Computed values

Calculations on MoCp(CO)2(NO) adsorbed on Mo(110) precovered with 11.4 H per nm² (slab cell with a surface area of 1.75 nm²) with rev-vdW-DF2 (remark: an adsorbed state may be short-lived) yield a largest C-O bond length inside the adsorbate of 1.35 Å, a molybdenum–nitrogen bond length in the adsorbate of 2.00 Å and a nitrogen–oxygen bond length in the adsorbate of 1.46 Å.

Calculations on Ru(dmbd)(CO)3 adsorbed on Ru(0001) precovered with 7.5 H per nm² (1.59 nm² cell, dmbd: 2,3-dimethylbutadiene) with rev-vdW-DF2 (remark: a ligand is bound by another atom than usual) yield a largest C-O bond length inside the adsorbate of 1.24 Å.